We ran DFT (PBEsol) on IrCoSi2 (No. 26) and found that its electronic DOS in a window of about ±0.4 eV centered on the Fermi energy is 0.417 states/eV per atom.
We ran GW (G0W0@PBEsol) on ScTlSe2 (No. 166) and found that its calculated bandgap is 0.96 eV.
We ran DFT-LDA on HfZrTi2Ge4 (No. 25) (SL with (m, n) = (2, 2)) and found that its electronic DOS in a window of about ±0.4 eV centered on the Fermi energy is 0.501 states/eV per atom.
When a sheet of Bi2Te2Se is calculated with rSCAN (remark: doubtful: it includes the strain energy of another functional's geometry), the formation energy is -0.33 eV per atom.